Benchmark for H4NI (P4/nmm)

### Lattice constant a
| source | value | notes |
|---|---|---|
| HSE06+D3 | 6.124 Å | calculated |
| rev-vdW-DF2 | 6.078 Å | calculated |
| r2SCAN+D3(BJ) | 6.081 Å | calculated |
| experiment | 4.315 Å | tetragonal CsCl type, below -42 C |

### Lattice constant c
| source | value | notes |
|---|---|---|
| HSE06+D3 | 4.414 Å | calculated |
| r2SCAN+D3(BJ) | 4.337 Å | calculated |
| experiment | 4.37 Å | tetragonal (B25), low-temperature phase, below -42.5 °C |